Computed values

* Fr₃NaBr₄ in Cmmm, No. 65: r2SCAN+rVV10 Vzz(Na) -0.49 ×10²¹ V/m², EFG asymmetry parameter η at the Na site 0.64, Na quadrupolar coupling constant CQ (absolute value) 1.24 MHz, highest Na NQR frequency 0.663 MHz
* AgAsS₂ in P2₁, No. 4: DFT (r2SCAN) Vzz(Ag) 8.69 ×10²¹ V/m², EFG asymmetry parameter η at the Ag site 0.92, Vzz(As) -17.9 ×10²¹ V/m², EFG asymmetry parameter η at the As site 0.41, As quadrupolar coupling constant CQ (absolute value) 135 MHz, highest As NQR frequency 69.2 MHz
* CaGe₇N₁₀ in Pc, No. 7: DFT (r2SCAN) Vzz(Ca) -4.30 ×10²¹ V/m², EFG asymmetry parameter η at the Ca site 0.28, Ca quadrupolar coupling constant CQ (absolute value) 4.24 MHz, highest Ca NQR frequency 0.902 MHz
* NiCuSn in P4₂/mmc, No. 131: DFT (r2SCAN) Vzz(Ni) -1.71 ×10²¹ V/m², EFG asymmetry parameter η at the Ni site 0.00, Ni quadrupolar coupling constant CQ (absolute value) 6.68 MHz, highest Ni NQR frequency 3.34 MHz, Vzz(Cu) 5.92 ×10²¹ V/m², EFG asymmetry parameter η at the Cu site 0.94
* Mn₈Ge in Fmmm, No. 69: DFT (r2SCAN) Vzz(Ge) -1.97 ×10²¹ V/m², EFG asymmetry parameter η at the Ge site 0.90, Ge quadrupolar coupling constant CQ (absolute value) 9.32 MHz, highest Ge NQR frequency 1.45 MHz
* titanite-type CaAlTaO₅: DFT (r2SCAN) Vzz(Ca) 5.75 ×10²¹ V/m², EFG asymmetry parameter η at the Ca site 0.33, Ca quadrupolar coupling constant CQ (absolute value) 5.67 MHz, highest Ca NQR frequency 1.20 MHz, Vzz(Al) 0.88 ×10²¹ V/m², EFG asymmetry parameter η at the Al site 0.78
* K₂ReI₂Br₄ in C2/m, No. 12: r2SCAN+rVV10 Vzz(K) 0.195 ×10²¹ V/m², EFG asymmetry parameter η at the K site 0.17, K quadrupolar coupling constant CQ (absolute value) 0.284 MHz, highest K NQR frequency 0.143 MHz, Vzz(Re) 4.21 ×10²¹ V/m², EFG asymmetry parameter η at the Re site 0.03
* Ba₂MnSe₃ in Cmcm, No. 63: r2SCAN+rVV10 Vzz(Mn) -2.92 ×10²¹ V/m², EFG asymmetry parameter η at the Mn site 0.36, Mn quadrupolar coupling constant CQ (absolute value) 23.3 MHz, highest Mn NQR frequency 6.82 MHz
* C₉H₃BCl₄F₂N₂ in P1̄, No. 2: r2SCAN+rVV10 Vzz(B) 0.193 ×10²¹ V/m², EFG asymmetry parameter η at the B site 0.34, B quadrupolar coupling constant CQ (absolute value) 0.189 MHz, highest B NQR frequency 0.096 MHz
* V₃CrIn₂C₂ in P3m1, No. 156: DFT (r2SCAN) Vzz(Cr) 1.97 ×10²¹ V/m², EFG asymmetry parameter η at the Cr site 0.00, Cr quadrupolar coupling constant CQ (absolute value) 7.13 MHz, highest Cr NQR frequency 3.56 MHz
* LaRh₂B₂N in I4/mmm, No. 139: DFT (r2SCAN) Vzz(B) -0.94 ×10²¹ V/m², EFG asymmetry parameter η at the B site 0.00, B quadrupolar coupling constant CQ (absolute value) 0.927 MHz, highest B NQR frequency 0.463 MHz, Vzz(N) 0.61 ×10²¹ V/m², EFG asymmetry parameter η at the N site 0.00
* ScNiIrSi₃ in I4/mmm, No. 139: DFT (r2SCAN) Vzz(Sc) -0.63 ×10²¹ V/m², EFG asymmetry parameter η at the Sc site 0.00, Sc quadrupolar coupling constant CQ (absolute value) 3.34 MHz, highest Sc NQR frequency 0.717 MHz, Vzz(Ni) -3.60 ×10²¹ V/m², EFG asymmetry parameter η at the Ni site 0.00
* C₉H₁₀N₂S in P1̄, No. 2: r2SCAN+rVV10 Vzz(S) -20.6 ×10²¹ V/m², EFG asymmetry parameter η at the S site 0.75, S quadrupolar coupling constant CQ (absolute value) 34.5 MHz, highest S NQR frequency 18.8 MHz
* K₂Bi₂SnS₆ in C2/m, No. 12: r2SCAN+rVV10 Vzz(K) -1.70 ×10²¹ V/m², EFG asymmetry parameter η at the K site 0.41, K quadrupolar coupling constant CQ (absolute value) 2.48 MHz, highest K NQR frequency 1.27 MHz, Vzz(Bi) 4.98 ×10²¹ V/m², EFG asymmetry parameter η at the Bi site 0.64
* LaAu₂GaSi in P4/nmm, No. 129: DFT (r2SCAN) Vzz(La) 5.71 ×10²¹ V/m², EFG asymmetry parameter η at the La site 0.00, La quadrupolar coupling constant CQ (absolute value) 28.4 MHz, highest La NQR frequency 6.09 MHz, Vzz(Ga) -4.42 ×10²¹ V/m², EFG asymmetry parameter η at the Ga site 0.00
* Lu₆Zn₂₃ in Fm3̄m, No. 225: DFT (r2SCAN) Vzz(Lu) 16.0 ×10²¹ V/m², EFG asymmetry parameter η at the Lu site 0.00, Lu quadrupolar coupling constant CQ (absolute value) 1353 MHz, highest Lu NQR frequency 290 MHz
* Y₂Ni₃RuGe₄ in P4̄m2, No. 115: DFT (r2SCAN) Vzz(Y) -1.16 ×10²¹ V/m², EFG asymmetry parameter η at the Y site 0.89, Vzz(Ru) -2.06 ×10²¹ V/m², EFG asymmetry parameter η at the Ru site 0.00, Ru quadrupolar coupling constant CQ (absolute value) 22.9 MHz, highest Ru NQR frequency 6.88 MHz
* BaAlGe in P2₁3, No. 198: DFT (r2SCAN) Vzz(Ba) 2.61 ×10²¹ V/m², EFG asymmetry parameter η at the Ba site 0.20, Ba quadrupolar coupling constant CQ (absolute value) 14.9 MHz, highest Ba NQR frequency 7.51 MHz, Vzz(Al) 1.31 ×10²¹ V/m², EFG asymmetry parameter η at the Al site 0.18
* BaFe₂(P₂O₇)₂ in C2/c, No. 15: r2SCAN+U Vzz(Ba) 11.1 ×10²¹ V/m², EFG asymmetry parameter η at the Ba site 0.20, Ba quadrupolar coupling constant CQ (absolute value) 63.5 MHz, highest Ba NQR frequency 31.9 MHz
* SrMgAgSn₂ in I4̄m2, No. 119: DFT (r2SCAN) Vzz(Sr) 1.65 ×10²¹ V/m², EFG asymmetry parameter η at the Sr site 0.00, Sr quadrupolar coupling constant CQ (absolute value) 12.1 MHz, highest Sr NQR frequency 2.02 MHz, Vzz(Mg) -0.81 ×10²¹ V/m², EFG asymmetry parameter η at the Mg site 0.00
* K2GeCl4F2 in C2/m: DFT (r2SCAN) Vzz(F) 15.4 ×10²¹ V/m², EFG asymmetry parameter η at the F site 0.01
* PdMo(NH₃)₄O₄ in I4₁/amd, No. 141: r2SCAN+rVV10 Vzz(Mo) 1.30 ×10²¹ V/m², EFG asymmetry parameter η at the Mo site 0.00, Mo quadrupolar coupling constant CQ (absolute value) 0.693 MHz, highest Mo NQR frequency 0.208 MHz, Vzz(O) 1.13 ×10²¹ V/m², EFG asymmetry parameter η at the O site 0.20
* Y₃Rh₄ in R3̄, No. 148: DFT (r2SCAN) Vzz(Y) -2.83 ×10²¹ V/m², EFG asymmetry parameter η at the Y site 0.52
* YPdSi₃ in P2/m, No. 10: DFT (r2SCAN) Vzz(Y) 1.79 ×10²¹ V/m², EFG asymmetry parameter η at the Y site 0.13, Vzz(Pd) -4.72 ×10²¹ V/m², EFG asymmetry parameter η at the Pd site 0.02, Pd quadrupolar coupling constant CQ (absolute value) 75.4 MHz, highest Pd NQR frequency 22.6 MHz